| Formula | Symmetry | Case | Method | Remark | Result |
|---|---|---|---|---|---|
| Zr3Al | Pm-3m | interstitial Cl | RPBE | not checked against measurements | formation energy relative to that of Cl's most stable site (extreme Zr-rich limit, where a native defect costs no energy) 0.85 eV; formation energy relative to that of Cl's most stable site (extreme Al-rich limit, where a native defect costs no energy) 0.67 eV; formation energy relative to that of Cl's most stable site (chemical potentials midway between their two extremes) 0.48 eV |
| Al-Sc compound Al₃Sc | Pm3̄m | Cl-on-Sc substitution | DFT (PBEsol) | not checked against measurements | formation energy relative to that of Cl's most stable site (extreme Al-rich limit, where a native defect costs no energy) 0.00 eV; formation energy relative to that of Cl's most stable site (extreme Sc-rich limit, where a native defect costs no energy) 2.29 eV; formation energy relative to that of Cl's most stable site (chemical potentials midway between their two extremes) 0.61 eV |
| Al-Ta compound Al₃Ta | I4/mmm | Cl-on-Al substitution, 2b sublattice of Al, Strukturbericht D0_22 | RPBE | not checked against measurements | formation energy relative to that of Cl's most stable site (extreme Al-rich limit, where a native defect costs no energy) 2.48 eV; formation energy relative to that of Cl's most stable site (extreme Ta-rich limit, where a native defect costs no energy) 0.00 eV; formation energy relative to that of Cl's most stable site (chemical potentials midway between their two extremes) 1.14 eV |
| CuAl | C2/m | off-center Cl on Cu's site, the 2a Cu site, cell with β = 125° | r2SCAN meta-GGA | not checked against measurements | formation energy relative to that of Cl's most stable site (extreme Cu-rich limit, where a native defect costs no energy) 0.97 eV; formation energy relative to that of Cl's most stable site (extreme Al-rich limit, where a native defect costs no energy) 0.67 eV; formation energy relative to that of Cl's most stable site (chemical potentials midway between their two extremes) 0.67 eV |
| IrAl | Pm-3m | Cl on Ir's site | DFT (PBEsol) | not checked against measurements | formation energy relative to that of Cl's most stable site (extreme Ir-rich limit, where a native defect costs no energy) 0.00 eV; formation energy relative to that of Cl's most stable site (extreme Al-rich limit, where a native defect costs no energy) 0.00 eV; formation energy relative to that of Cl's most stable site (chemical potentials midway between their two extremes) 0.00 eV |
| nickel silicide Ni₂Si | Pnma | Cl-on-Ni substitution, 4c nickel site, first neighbor a silicon atom 2.29 Å away | RPBE | not checked against measurements | formation energy relative to that of Cl's most stable site (extreme Ni-rich limit, where a native defect costs no energy) 2.43 eV; formation energy relative to that of Cl's most stable site (extreme Si-rich limit, where a native defect costs no energy) 0.03 eV; formation energy relative to that of Cl's most stable site (chemical potentials midway between their two extremes) 0.90 eV |
| AuAl | P21/m | Cl on Al's site, the 2e Al site whose nearest neighbor is Au at 2.59 Å, cell with β = 92° | DFT (PBEsol) | not checked against measurements; may depend on the cell's size | formation energy relative to that of Cl's most stable site (extreme Au-rich limit, where a native defect costs no energy) 0.37 eV; formation energy relative to that of Cl's most stable site (extreme Al-rich limit, where a native defect costs no energy) 2.28 eV; formation energy relative to that of Cl's most stable site (chemical potentials midway between their two extremes) 1.32 eV |
| Al-Nb compound Al₃Nb | I4/mmm | Cl interstitial defect, D0_22 structure | RPBE | not checked against measurements; may not be converged with the cell's size | formation energy relative to that of Cl's most stable site (extreme Al-rich limit, where a native defect costs no energy) 4.46 eV; formation energy relative to that of Cl's most stable site (extreme Nb-rich limit, where a native defect costs no energy) 2.58 eV; formation energy relative to that of Cl's most stable site (chemical potentials midway between their two extremes) 3.03 eV |
| nickel silicide Ni₃Si | Pm3̄m | Cl-on-Si substitution | RPBE | not checked against measurements | formation energy relative to that of Cl's most stable site (extreme Ni-rich limit, where a native defect costs no energy) 0.00 eV; formation energy relative to that of Cl's most stable site (extreme Si-rich limit, where a native defect costs no energy) 0.46 eV; formation energy relative to that of Cl's most stable site (chemical potentials midway between their two extremes) 0.00 eV |
| platinum silicide Pt₂Si | I4/mmm | Cl interstitial defect | RPBE | not checked against measurements; a host atom left its site as it relaxed; may depend on the cell's size | formation energy relative to that of Cl's most stable site (extreme Pt-rich limit, where a native defect costs no energy) 1.81 eV; formation energy relative to that of Cl's most stable site (extreme Si-rich limit, where a native defect costs no energy) 2.37 eV; formation energy relative to that of Cl's most stable site (chemical potentials midway between their two extremes) 1.67 eV |
| Al-Li compound Al₃Li | Pm3̄m | Cl-on-Al substitution | r2SCAN meta-GGA | not checked against measurements; may not be converged with the cell's size | formation energy relative to that of Cl's most stable site (extreme Al-rich limit, where a native defect costs no energy) 0.00 eV; formation energy relative to that of Cl's most stable site (extreme Li-rich limit, where a native defect costs no energy) 0.00 eV; formation energy relative to that of Cl's most stable site (chemical potentials midway between their two extremes) 0.00 eV |
| Zr-Al compound Zr₄Al₃ | P6/mmm | Cl interstitial defect | r2SCAN meta-GGA | not checked against measurements; a host atom left its site as it relaxed | formation energy relative to that of Cl's most stable site (extreme Zr-rich limit, where a native defect costs no energy) 1.69 eV; formation energy relative to that of Cl's most stable site (extreme Al-rich limit, where a native defect costs no energy) 1.09 eV; formation energy relative to that of Cl's most stable site (chemical potentials midway between their two extremes) 0.80 eV |
| Pt2Al3 | P-3m1 | off-center Cl on Pt's site | RPBE | not checked against measurements | formation energy relative to that of Cl's most stable site (extreme Pt-rich limit, where a native defect costs no energy) 0.56 eV; formation energy relative to that of Cl's most stable site (extreme Al-rich limit, where a native defect costs no energy) 0.00 eV; formation energy relative to that of Cl's most stable site (chemical potentials midway between their two extremes) 0.00 eV |
| Au | Fm3̄m | Cl on a lattice site | r2SCAN meta-GGA | not checked against measurements | formation energy relative to that of Cl's most stable site 0.00 eV |
| Ru-Al compound Ru₂Al₃ | I4/mmm | Cl-on-Al substitution, Al 2a site | DFT (PBEsol) | not checked against measurements | formation energy relative to that of Cl's most stable site (extreme Ru-rich limit, where a native defect costs no energy) 1.82 eV; formation energy relative to that of Cl's most stable site (extreme Al-rich limit, where a native defect costs no energy) 1.97 eV; formation energy relative to that of Cl's most stable site (chemical potentials midway between their two extremes) 1.82 eV |
| Al3Zr | Pm-3m | interstitial Cl | RPBE | not checked against measurements | formation energy relative to that of Cl's most stable site (extreme Al-rich limit, where a native defect costs no energy) 3.29 eV; formation energy relative to that of Cl's most stable site (extreme Zr-rich limit, where a native defect costs no energy) 2.40 eV; formation energy relative to that of Cl's most stable site (chemical potentials midway between their two extremes) 2.73 eV |